Compound	Space group	System	Theory	Lowest optical phonon at the zone centre (negative if imaginary) [cm⁻¹]
GeSe2	-	nanosheet, +3.2% biaxial strain in its plane	PET-MAD-S 1.6 (machine-learned potential)	80.72
Al4As3Sb	R3m	+1% biaxial strain in the (0001) plane	PET-OMAD-S (machine-learned potential)	48.97
Cs3YbF6	Fm-3m	-	PBE	-79.41
Pb4MgSnTe6	P-3m1	-	PBE	25.52
In2GaYTe6	P-6m2	-	MACE-MPA-0 (machine-learned potential)	-43.80
B20 CoGe	P2_13	at 10 GPa	r2SCAN	157.1
ordered Zr0.5Ti0.5O2	I-4m2	-3% biaxial strain in the (001) plane	PBE	37.77
Li2MnN2	P-3m1	-0.75% uniaxial strain along [1-100]	PET-OMat-S (machine-learned potential)	295.0
ordered In0.5Ga0.5Sb	P3m1	+3% uniaxial strain along [1-100]	PBE	30.50
MgAlLuO4	I4mm	-	SevenNet-0 (machine-learned potential)	-332.5
TiAl	P4/nmm	-	PBEsol	106.8
CoRu3Ge2Si2	Pm	-	MACE-MPA-0 (machine-learned potential)	106.3
gamma′-Ni3Al	-	-	vdW-DF	185.5
Na2CuNbO4	P-6m2	-	MACE-MPA-0 (machine-learned potential)	-54.08
MgSiN2	P3m1	-	r2SCAN	219.2
Ge5OSe4	I4/mmm	-	SevenNet-l3i5 (machine-learned potential)	-210.9